Calculated properties

beta-silicon nitride, P incorporated on the N sublattice, charge -1, spin 1/2, on the N site with 3 Si at a mean 1.74 Å, about C1 symmetry, nucleus: Si with 3 N at 1.75 to 1.76 Å, 1 P at 2.18 Å and 1 Si at 2.45 Å, with the most spin by DD-PBE0 on HSE06 geometries (remark: this charge is never the stable one) => spin density integrated over the atom's Voronoi cell 0.326 electrons
COH* → OH* + C* step on the tetragonal WSi2(112) surface with Si termination by optB88-vdW//rev-vdW-DF2 (remark: not checked against measurements; the surface itself rearranges) => energy of reaction with all species adsorbed separately -1.20 eV